First-principles data

Within MACE-MPA-0 (machine-learned potential), tetragonal CeTi2Si2Sb (P4mm) is found to have a formation energy of -0.4 eV/atom. Experiment gives LiPb (Pm-3m) a formation enthalpy of -0.317 eV/atom (β-brass type, 298 K). beta-LiPb was studied in GGA-PBE, where its formation energy equals -0.3 eV/atom. SnSiP2 (R3m) was studied in PET-MAD-S 1.6 (machine-learned potential) (remark: doubtful: it includes the strain energy of another functional's geometry), where its formation energy equals 0.0 eV/atom. tetragonal RhCuAl4 (P4/mmm) was studied in TPSS (remark: doubtful: it includes the strain energy of another functional's geometry), where its formation energy equals -0.3 eV/atom.